Computed values

compound & symmetry & case & functional & remark & energy of substitution [eV] \\
\hline
Ga$_8$P$_7$As & Fmm2, #42 & Sb dopant on a P site (site 3 of 3), substitution level 1/14 & r2SCAN+SOC & - & 1.09 \\
B$_5$P$_2$As$_2$Sb & Imm2, #44 & C dopant on a B site (next to 2 As and 2 Sb), substitution level 1/25 & r²SCAN & doubtful & 2.45 \\
Mg2Ir5AlB2 & P4/mbm & Pt substituting for Ir (4-fold site), 1 in 20 & SevenNet-l3i5 (machine-learned potential) & - & -0.12 \\
BaZnGa & P6$_3$/mmc, #194 & Sr dopant on a Ba site, substitution level 1/8 & vdW-DF2 & doubtful: it includes the strain energy of another functional's geometry & 0.02 \\
LiCaUF8 & I-4 & W substituting for U, 1 in 4 & r²SCAN & - & 5.69 \\
NaGaSi & P$\bar{3}$m1, #164 & Mg dopant on a Na site, substitution level 1/18 & vdW-DF-cx & doubtful: it includes the strain energy of another functional's geometry & 0.81 \\
perovskite zinc metagermanate & Pnma, #62 & Pd dopant on a Ge site, substitution level 1/8 & PBEsol & - & 4.02 \\
Ba$_2$Ag$_2$NiO$_2$Se$_2$ & I4/mmm, #139 & Sb dopant on a Se site, substitution level 1/8 & HSE06 & doubtful: it includes the strain energy of another functional's geometry & 2.38 \\
BaPdSi$_3$ & I4mm, #107 & Sb dopant on a Si site (5-fold site), substitution level 1/15 & r2SCAN+SOC & doubtful: it includes the strain energy of another functional's geometry & -0.29 \\
ZrTaS$_2$Te$_2$ & P3m1, #156 & vanadium dopant on a Ta site, substitution level 1/4 & r2SCAN+rVV10 & - & -0.66 \\
L12 TaRh$_3$ & - & Sb dopant on a Ta site, substitution level 1/8 & r2SCAN+SOC & - & 1.52 \\
In$_3$Bi$_3$S$_8$ & R$\bar{3}$m, #166 & Zn dopant on an In site (6-fold site), substitution level 1/6 & PBEsol & - & -0.12 \\